Simulation summary

the Co(0001)/ML MoS$_{2}$ contact was studied in r²SCAN+rVV10, where its unrelaxed work of separation equals 1.291 J/m², its spacing equals 2.177 Å, its work function of the contact equals 5.176 eV and its change of vacuum level on adding the sheet equals -0.301 eV.
the NbS$_{2}$/ML PtSe$_{2}$ contact was studied in r²SCAN+rVV10, where its unrelaxed work of separation equals 0.311 J/m², its spacing equals 3.194 Å, its work function of the contact equals 6.305 eV and its change of vacuum level on adding the sheet equals -0.601 eV.
Within r²SCAN+rVV10, the Hf(0001)/ML arsenene contact (remark: the sheet didn't stay whole) is found to have a unrelaxed work of separation of 3.409 J/m², a spacing of 2.25 Å, a work function of the contact of 4.615 eV and a change of vacuum level on adding the sheet of -0.063 eV.
the Nb(100)/ML SnS$_{2}$ contact was studied in r²SCAN+rVV10 (remark: the sheet didn't stay whole), where its unrelaxed work of separation equals 9.561 J/m², its spacing equals 1.005 Å, its work function of the contact equals 3.658 eV and its change of vacuum level on adding the sheet equals 1.633 eV.
the Ta$_{2}$Se/ML GaSe contact was studied in r²SCAN+rVV10, where its unrelaxed work of separation equals 0.291 J/m², its spacing equals 3.375 Å, its work function of the contact equals 3.758 eV and its change of vacuum level on adding the sheet equals 0.088 eV.
Within r²SCAN+rVV10, monolayer GeSe on ZrSiTe is found to have a unrelaxed work of separation of 0.329 J/m², a spacing of 3.419 Å, a work function of the contact of 4.921 eV and a change of vacuum level on adding the sheet of -0.057 eV.
the ZrN(100)/ML SnO contact was studied in r²SCAN+rVV10, where its unrelaxed work of separation equals 0.799 J/m², its spacing equals 3.036 Å, its work function of the contact equals 2.281 eV and its change of vacuum level on adding the sheet equals 0.981 eV.
Within r²SCAN+rVV10, the W(100)/ML ZrS$_{2}$ contact (remark: the sheet didn't stay whole) is found to have a unrelaxed work of separation of 3.161 J/m², a spacing of 1.599 Å, a work function of the contact of 4.181 eV and a change of vacuum level on adding the sheet of 1.133 eV.